Simulation summary

[r2SCAN+rVV10] hexagonal ordered TaI0.5Cl0.5 [P-6, #174]: crystal density = 7.72 g/cc, formation energy with respect to competing phases = 416 meV atom⁻¹, cohesive energy per atom = 5.21 eV atom⁻¹, density of states at the Fermi energy = 0.18 per eV per atom
[r²SCAN] half-Heusler VRuSb: crystal density = 8.39 g/cc, cohesive energy per atom = 4.82 eV atom⁻¹
[PBE] tetragonal BaCrS2 [P4/nmm, #129]: crystal density = 4.38 g/cc, formation energy with respect to competing phases = 62 meV atom⁻¹, cohesive energy per atom = 4.34 eV atom⁻¹
[PBE] trigonal SrMn2P2 [P-3m1, #164]: crystal density = 4.35 g/cc, formation energy with respect to competing phases = 92 meV atom⁻¹, cohesive energy per atom = 3.96 eV atom⁻¹, density of states at the Fermi energy = 0.49 per eV per atom
[r2SCAN+U+rVV10] rhombohedral Cs3Mo2Br9 [R3m, #160]: crystal density = 4.64 g/cc, formation energy with respect to competing phases = 8 meV atom⁻¹
[r2SCAN+U+rVV10] orthorhombic MgMn2Cl6 [Pnnm, #58]: crystal density = 2.92 g/cc, formation energy with respect to competing phases = 14 meV atom⁻¹
[PBE] tetragonal La2ZnSb4 [P-4m2, #115]: crystal density = 6.80 g/cc, formation energy with respect to competing phases = -44 meV atom⁻¹, cohesive energy per atom = 3.71 eV atom⁻¹, density of states at the Fermi energy = 0.39 per eV per atom
[r²SCAN] monoclinic Cs5AuSn4 [P21, #4]: crystal density = 4.70 g/cc, formation energy with respect to competing phases = 40 meV atom⁻¹, cohesive energy per atom = 2.36 eV atom⁻¹
[r²SCAN] orthorhombic ThRh2B2 [Fddd, #70]: crystal density = 10.30 g/cc, formation energy with respect to competing phases = 122 meV atom⁻¹, cohesive energy per atom = 6.55 eV atom⁻¹, density of states at the Fermi energy = 0.51 per eV per atom
[PBE] tetragonal La4Ag6O4Se5 [I4/mmm, #139]: crystal density = 7.06 g/cc, formation energy with respect to competing phases = -2 meV atom⁻¹, cohesive energy per atom = 4.72 eV atom⁻¹
[r2SCAN+rVV10] LaI [P63/mmc]: crystal density = 6.73 g/cc, cohesive energy per atom = 4.13 eV atom⁻¹, density of states at the Fermi energy = 0.447 per eV per atom
[r²SCAN] Sr2NiTeO6 [P-1]: crystal density = 6.15 g/cc, formation energy with respect to competing phases = -35 meV atom⁻¹, cohesive energy per atom = 4.89 eV atom⁻¹ [lab value: Sr2NiTeO6 (monoclinic distorted perovskite, C2/m): density = 6.15 g/cm³ (X-ray density, X-ray diffraction)]
[r2SCAN+rVV10] monoclinic Bi3RuI2 [C2/m, #12]: crystal density = 8.42 g/cc, cohesive energy per atom = 3.07 eV atom⁻¹, density of states at the Fermi energy = 0.185 per eV per atom
[r2SCAN+rVV10] Rb2SrSnTe4 [I-42m]: crystal density = 4.82 g/cc, formation energy with respect to competing phases = 29 meV atom⁻¹, cohesive energy per atom = 3.25 eV atom⁻¹
[r2SCAN+rVV10] TlV2Cl5 [P21/m]: crystal density = 4.34 g/cc, formation energy with respect to competing phases = 46 meV atom⁻¹, cohesive energy per atom = 3.95 eV atom⁻¹
[r²SCAN] orthorhombic URhSi [Pnma, #62]: crystal density = 11.31 g/cc, formation energy with respect to competing phases = 15 meV atom⁻¹, cohesive energy per atom = 5.99 eV atom⁻¹, density of states at the Fermi energy = 0.94 per eV per atom